Within r²SCAN, CaLi₃F₅ (space group Cmcm, #63) is found to have a V/N of 10 Å³ per atom. SnAg₄CaTe₄ (space group P3̄m1, #164) was studied in HSEsol, where its calculated min. direct gap equals 1.12 eV, its theoretical density equals 6.87 g/cc and its formation energy ΔE_cp relative to the most competing phases equals 6 meV per atom. Within r²SCAN, LaAl₂B₃O₉ (space group P321, #150) is found to have a heat of formation of -3.1 eV atom⁻¹. Pt₂PdNiO₆ (space group Immm, #71) was studied in r2SCAN+U, where its theoretical density equals 9.82 g/cc and its formation energy ΔE_cp relative to the most competing phases equals 47 meV per atom.